We ran PBE on the neutral silicon vacancy (site 3 of 8) in HfTi2TaSi8 (Pm) (24 atoms/cell) and found that its density of states N(E) averaged over approximately E_F ± 0.4 eV is 0.306 states/eV per atom. We ran EAM (force field) on a FeNi4(100) slab (C2/m) (t_film = 3.6 Å) and found that its surface energy σ is 2.0 J/m². When a cubic PdSe2(010) slab (t_film = 12.5 Å) is calculated with PBE, the nearest-neighbor distance averaged over all atoms is 2.480 Å, the slab thickness d between the centres of the outermost atoms is 11.07 Å and the smallest interatomic separation is 2.409 Å. We ran PBE on a (111) film of Zr3Al (about 8 Å thick) and found that its E_vac − E_F is 4.0 eV. We ran r2SCAN on a Pb6S3SeTe2(110) slab (P2/m) (t_film = 11.5 Å) and found that its electron affinity (EA) is 4.1 eV. We ran PBE0@PBE on an atomically thin sheet of InTe and found that its computed largest gap near E_F is 2.977 eV and its computed HOMO-LUMO gap is 2.977 eV. When a CsCl-type RhIn(110) slab (Pm-3m) (t_film = 11.3 Å) is calculated with MACE-MPA-0 (machine-learned potential), the surface energy σ is 1.1 J/m². When a half-Heusler DyPtBi(110) slab (t_film = 4.7 Å) is calculated with PBEsol, the density of states N(E) averaged over approximately E_F ± 0.2 eV is 2.382 states/eV per atom, the near-E_F spin polarization is -82.73 % and the maximum local spin moment is 4.580 Bohr magnetons. When As substituting for C (next to 3 Nb and 1 Si) in NbSiC2 (P63mc) (1 in 16) is calculated with LDA, the density of states N(E) averaged over approximately E_F ± 0.4 eV is 0.400 states/eV per atom. We ran PBE on a neutral silicon self-interstitial in ordered Si0.5Sn0.5 (P3m1) (Si-rich environment, 24 atoms per supercell) (remark: doubtful: it includes the strain energy of another functional's geometry) and found that its formation energy E_f is 3.1 eV. When substitutional oxygen on the nitrogen site (next to 1 Hf and 5 Ti) in TiHfCN (P4mm) (1-in-8 replacement) is calculated with r2SCAN, the substitution energy is -1.8 eV. When a neutral Sn vacancy in A15 Zr3Sn (Pm-3n) (32-atom cell, Zr-rich) is calculated with PBEsol, the formation energy E_f is 2.7 eV. We ran r2SCAN on a NiP2O6(11-20) slab (P-31m) (t_film = 6.7 Å) (remark: not the ground state; doubtful: it includes the strain energy of another functional's geometry) and found that its surface energy σ is 1.5 J/m². When a zinc-blende Si0.5Ge0.5(110) slab (7.8 Å layer with hydrogen surface passivation) is calculated with PBE, the electron affinity (EA) is 3.3 eV. We ran HSE06 on an atomically thin sheet of Sn2PtS4Se2 and found that its ionization potential (IP) is 6.9 eV. We ran PBE on the (001) surface of MnP-type PdGe (Pnma) (12.7 Å film) and found that its E_vac − E_F is 4.5 eV. We ran r2SCAN on substitutional gallium on the zinc site in perovskite KZnF3 (x_Ga = 12.5%) (remark: doubtful) and found that its total magnetic moment per cell is 0.481 Bohr magnetons and its maximum local spin moment is 0.191 Bohr magnetons. When a Mo3Al(010) slab (Immm) (t_film = 6.6 Å) is calculated with PW91, the density of states N(E) averaged over approximately E_F ± 0.2 eV is 0.919 states/eV per atom. We ran PBEsol on the (10-11) surface of PdNi4 (R-3m) (6.6 Å film) and found that its density of states N(E) averaged over approximately E_F ± 0.2 eV is 1.661 states/eV per atom, its near-E_F spin polarization is -75.53 % and its maximum local spin moment is 0.839 Bohr magnetons. We ran PBE on substitutional strontium on the barium site (13-fold site) in Ba5Si3 (P4/ncc) (1-in-20 replacement) and found that its substitution energy is -0.1 eV. We ran PBE on an ordered Ta0.5Nb0.5C(11-20) slab (R-3m) (t_film = 4.7 Å) and found that its surface energy σ is 3.3 J/m². When substitutional germanium on the arsenic site (site 6 of 6) in In3Ga2AlAs6 (P3m1) (1-in-18 replacement) is calculated with LDA (remark: doubtful: it includes the strain energy of another functional's geometry), the substitution energy is 1.4 eV. When ordered AlSe0.5S0.5 (R3m) is calculated with PBEsol+D3, the atomic volume is 23 A^3/atom. We ran optB88-vdW on a Ge2Sb2Te5(010) slab (Cm) (t_film = 12.0 Å) and found that its ionization potential (IP) is 4.5 eV. We ran r2SCANh on substitutional titanium on the zirconium site in ordered Hf0.5Zr0.5O2 (Pmn21) (1-in-4 replacement) and found that its computed largest gap near E_F is 3.989 eV and its computed HOMO-LUMO gap is 3.989 eV. We ran r2SCAN on InAlO3 (R3c) and found that its atomic volume is 10 A^3/atom. When the neutral gallium vacancy (site 1 of 3) in ordered Ga0.75Al0.25As (Cm) (32 atoms/cell) is calculated with PBE (remark: doubtful: the moment doesn't fit the electron count, so bands are partly filled on this k-mesh), the total magnetic moment per cell is 0.666 Bohr magnetons and the maximum local spin moment is 0.113 Bohr magnetons. We ran LDA on an atomically thin sheet of GeTiO3 (R-3) (layer count 2) and found that its electron effective mass is 2.34 m_e. When the neutral zinc vacancy in NiCuZn2 (Pmmm) (32 atoms/cell) is calculated with r2SCAN, the density of states N(E) averaged over approximately E_F ± 0.4 eV is 0.364 states/eV per atom. When ZrTa2Ga9 (C2/m) is calculated with PBEsol, the density of states N(E) averaged over approximately E_F ± 0.4 eV is 0.214 states/eV per atom. When MoSiAs (P4/nmm) is calculated with r2SCAN, the unit-cell parameter a is 3.455 Å and the c-axis lattice parameter is 7.738 Å. When ordered In0.8Ga0.2Sb (R3m) is calculated with r2SCAN, the E_f is -0.2 eV/atom.